First-principles data

Fe4CoIr7 intermetallic (Cmmm, No. 65) was studied in DFT (r2SCAN) (remark: not the ground state), where its K_0 equals 258 GPa.

Within SevenNet-l3i5 (machine-learned potential), the iron cobalt antimonide Fe2Co3Sb4 (Cm, No. 8) is found to have a K_0 of 82 GPa.

CaAuAl intermetallic (P-62m, No. 189) was studied in DFT (PBEsol), where its K_0 equals 73 GPa.

Within DFT (PBEsol), SrPt2In2 (P21/m) is found to have a K_0 of 91 GPa.

Within MACE-MPA-0 (machine-learned potential), Nb4W3 (R-3m) is found to have a K_0 of 258 GPa.

Within SevenNet-0 (machine-learned potential), Mg2YAg intermetallic (F-43m, No. 216) is found to have a K_0 of 48 GPa.

Within DFT (r2SCAN), Fr2Na3I5 (C2/m) is found to have a K_0 of 12 GPa.

Cd2HgSe2Te (Cm, No. 8) was studied in PET-OMat-S (machine-learned potential), where its K_0 equals 39 GPa.